DFT results

LaRhGa3 [I4mm]
functional: rSCAN
remark: doubtful: it includes the strain energy of another functional's geometry
E_f: -0.77 eV atom⁻¹

Br2CaCsI [P4/mmm, tetragonal]
functional: DFT (PBE)
E_f: -1.95 eV atom⁻¹

CNa2SV [P-6m2, hexagonal]
functional: PET-OMat-S (machine-learned potential)
E_f: 0.12 eV atom⁻¹

Cr2NbN3 [Immm]
functional: MACE-MPA-0 (machine-learned potential)
E_f: -0.57 eV atom⁻¹

Al3Cu2Pt [Fmm2, orthorhombic]
functional: revTPSS
remark: doubtful: it includes the strain energy of another functional's geometry
E_f: -0.30 eV atom⁻¹

ordered In0.5Sc0.5N [P3m1, trigonal], P3m1-ordered, unlike-pair fraction 12%
functional: DFT (PBE)
remark: doubtful: it includes the strain energy of another functional's geometry
E_f: -0.81 eV atom⁻¹

F7KMn2Na [Imma, orthorhombic]
functional: PBE+U
E_f: -2.95 eV atom⁻¹

In6CS [P-6m2]
functional: SCAN
remark: doubtful: it includes the strain energy of another functional's geometry
E_f: 0.39 eV atom⁻¹

Ge2S8SnZr [Pmm2, orthorhombic]
functional: DFT-LDA
remark: doubtful: it includes the strain energy of another functional's geometry
E_f: -0.70 eV atom⁻¹

Ga8Gd3Pt3 [Immm, orthorhombic]
functional: PBE+U
E_f: -0.74 eV atom⁻¹

Ta2TiN3 [P-6]
functional: PET-OMat-S (machine-learned potential)
E_f: -1.31 eV atom⁻¹

B2NSb [R3m, rhombohedral]
functional: DFT (PBEsol)
E_f: 0.69 eV atom⁻¹

titanium orthosilicate [P-421m, tetragonal]
functional: LAK
E_f: -3.04 eV atom⁻¹

Mn6ScSn6 [P6/mmm, hexagonal]
functional: DFT-LDA
remark: doubtful: it includes the strain energy of another functional's geometry
E_f: -0.06 eV atom⁻¹

Ga3NP2 [P3m1, trigonal]
functional: DFT (PBEsol)
E_f: -0.25 eV atom⁻¹

AgGaSSe [Cc, monoclinic]
functional: PET-OMat-S (machine-learned potential)
E_f: -0.48 eV atom⁻¹